Calculated properties

crystal	space group	system	theory	avg. 1NN radial relaxation around the defect (+ outward, − inward) [Å]	maximum change in position of a host atom [Å]
RhMo5Nb6	C2/m, #12	neutral Rh on the Mo site (site 2 of 3), 24-site supercell	r2SCAN	0.019	0.028
AuCu3La2As4	P-4m2, #115	neutral vacancy on the As sublattice (site 1 of 3), 40-site supercell	PBEsol	-0.029	0.154
Li2S	Pnma	neutral Li vacancy (4-fold site), 48-atom cell	r2SCAN	0.073	0.303
Ta3TiV2C6	P3m1	neutral Ti vacancy, 48-atom cell	r2SCAN	0.047	0.155
W3B2	P4/mbm, #127	neutral vacancy on the B sublattice, 30-site supercell	r2SCAN	-0.006	0.040
AlNb2Sb3	P-4m2, #115	neutral Al on the Sb site (8-fold site), 24-site supercell	r2SCAN	-0.049	0.100
TaNbMoP3	Cm	neutral P vacancy (next to 2 Mo, 1 Nb and 3 Ta), 36-atom cell	r2SCAN	0.011	0.080
Bi2Sn2KRb	P3m1, #156	neutral vacancy on the Sn sublattice (site 1 of 2), 24-site supercell	r2SCAN	-0.153	0.157
ScPoBr	Pmmn, #59	neutral Po on the Sc site, 24-site supercell	r2SCAN+D3(BJ)	0.211	0.321
Sn4Ge4SeTe7	P1	neutral Te-on-Ge antisite (site 2 of 4), 32-atom cell	r2SCAN	0.164	0.507
ZrTiTa2Si8	Amm2	neutral Si vacancy (next to 4 Si, 2 Ta and 2 Ti), 36-atom cell	r2SCAN	-0.010	0.156
Sb10Se3	R-3m, #166	neutral vacancy on the Se sublattice (3-fold site), 52-site supercell	r2SCAN+D3(BJ)	-0.171	0.179
PtCoFe2B2	Fmm2, #42	neutral vacancy on the B sublattice, 36-site supercell	PBEsol	-0.009	0.077
Pt4YCa3	I4/mmm, #139	neutral vacancy on the Pt sublattice, 32-site supercell	r2SCAN	0.014	0.077
Zn8CuHf3	Cm, #8	neutral vacancy on the Zn sublattice (site 1 of 4), 36-site supercell	r2SCAN	-0.083	0.093
Ge15Si	Fmm2, #42	neutral vacancy on the Ge sublattice (site 3 of 5), 32-site supercell	r2SCAN	-0.257	0.319